We ran HSE06 hybrid DFT on AlN in Fm-3m and found that its orientationally averaged effective hole mass (harmonic average) is 0.563 m_0. We ran AM05 on Bi₂Cs₂O₅ in P1, No. 1 (remark: doubtful) and found that its orientationally averaged effective hole mass (harmonic average) is 1.169 m_0. When AgLi₂S₃SeV in Cm, No. 8 is calculated with TASK (remark: doubtful), the orientationally averaged effective hole mass (harmonic average) is 1.487 m_0. We ran HSE06 hybrid DFT on As₄Ga₂SiZn in I4̄2m, No. 121 and found that its orientationally averaged effective hole mass (harmonic average) is 0.203 m_0, its Voigt–Reuss–Hill shear modulus is 47.42 GPa, its VRH-averaged elastic modulus E is 117.1 GPa, its single-crystal elastic constant C11 is 118.8 GPa, its single-crystal elastic constant C12 is 49.93 GPa and its single-crystal elastic constant C13 is 52.29 GPa. We ran HSE06 hybrid DFT on P₂PdSi₃ in P1, No. 1 and found that its orientationally averaged effective hole mass (harmonic average) is 0.279 m_0. When a sheet of Bi2Sb4Se4Te5 in Cm (1 layer) is calculated with rVV10, the orientationally averaged effective hole mass (harmonic average) is 0.285 m_0. When AsCuK₄LiSb in Cm, No. 8 is calculated with PBEsol+D3 (remark: doubtful), the orientationally averaged effective hole mass (harmonic average) is 2.808 m_0. We ran DFT (PBEsol) on Be2Zn2Te3Se in Pm and found that its orientationally averaged effective hole mass (harmonic average) is 0.323 m_0, its Voigt–Reuss–Hill shear modulus is 31.80 GPa, its VRH-averaged elastic modulus E is 80.64 GPa, its highest Γ-point phonon frequency of the simulation cell is 492.3 cm⁻¹, its enthalpy of mixing ΔH_mix from the Pmc21 end members BeZnTe₂ and BeZnSe₂ is 27.64 meV atom⁻¹ and its Voigt-Reuss-Hill Poisson ratio ν_VRH is 0.268.